Computed values

With r2SCAN+U, we obtain for cobalt trifluoride (space group P4$_2$/mnm) a largest altermagnetic splitting between spin-up and spin-down bands of 0.23 eV, an average altermagnetic spin splitting of 0.038 eV and an E(lowest non-altermagnetic order) − E(lowest altermagnetic order) of 11.1 meV per magnetic atom.